aqueous [Sn(C10H12N2O8)(H2O)2] complex, square antiprismatic, singlet, ligand bound by 2 amine N and 4 carboxyl O; ligand, in any protonation state: ethylenediaminetetraacetate; B3LYP-D4/C-PCM with no outer waters; highest harmonic wavenumber: 3805 cm-1
α-cristobalite SiO2(101) surface with 4.9 single silanol groups per nm², O atom (in C5H14OSbSiTe; bonded to C and Sb; accepting an H bond from O) of the adsorbed product of the step O-Sb(OEt)2* + Te(SiMe3)2 → O-Sb(OEt)(Te(SiMe3))* + SiMe3(OEt) (earlier: Sb(OEt)3 binds at O-H and loses OEt as EtOH), coverage 0.61 per nm²; r2SCAN on r2SCAN+rVV10 geometries (remark: the product may have lower forms; less sure, as electrons probably drifted into a level that the hole pulls down); Bader charge of O (with the core hole, counting its charge): -0.71 e; adsorbate's gain of Bader electrons with the core hole (which overstates the charge transfer): 0.13
gallium monoarsenide in #216, substitutional Sn on the Ga site at the Ga-core 90° Shockley partial, Burgers vector 1/6⟨112⟩, line along ⟨110⟩, glide plane (111), core structure: glide set, with the double-period reconstruction, one defect per 16.0 Å of line; r2SCAN meta-GGA; distance from Sn to its nearest atom (at the core, charge +1): 2.61 Å; Löwdin charge of Sn (at the core, charge +1): 0.39 e; distance of its best site from the core's centre (charge +1): 2.9 Å; excess Voronoi volume of its best site in the clean core (charge +1): 2.7 %
parallel CdI2-type ZnBr2-on-SnS2 bilayer, AbC AbC stacked, sites lettered from the bottom, anions in capitals, strained to a common lattice; HSE06 on r2SCAN+rVV10 geometries (remark: not checked against measurements); theoretical band gap: 2.5 eV